According to CHGNet 0.3.0+D3(BJ) (machine-learned potential), HfPtS4 [P2/m] (remark: doubtful: it relaxed to a cell whose proportions differ from the given one's by over 8%) has a volume of 19.0 Å³ per atom.
At the DFT (PBE) level, hexagonal WSi2 [P6222] (-1.5% biaxial strain in the (0001) plane) shows a strain normal to the (0001) plane of 1.099 %.
According to DFT-LDA, a sheet of HfZrN2I2 has a theoretical band gap of 0.68 eV.
At the DFT (PBE) level, ilmenite-type LiNbO3 [R-3] shows a lowest optical phonon at the zone centre (negative if imaginary) of 163.2 cm⁻¹.
At the DFT (PBEsol) level, SnGe3Si12 [Cm] (+1.6% equibiaxial strain in (100)) shows a longest distance from Ge to its first shell of neighbours of 2.458 Å and a strain normal to the (100) plane of -1.010 %.
According to r2SCAN meta-GGA, a sheet of As2Se3 has an ionization potential of 5.37 eV.
According to r2SCAN meta-GGA, ZrSi2 [Fm-3m] has a density of states within about 0.2 eV of the Fermi level of 0.874 states/eV per atom, a mean Fermi velocity of 4.938 10⁵ m/s and an energy relative to the Cmcm structure of 908.4 meV/atom.
According to DFT (PBEsol), Pt2In3Al [Cmmm] (-3% biaxial strain in the (001) plane) has a lattice constant a of 8.592 Å, a lattice constant b of 12.16 Å, a lattice constant c of 4.572 Å, a density of 10.59 g/cm³, a mean distance to the nearest neighbour of 2.614 Å and a shortest distance from Pt to its first shell of neighbours of 2.530 Å.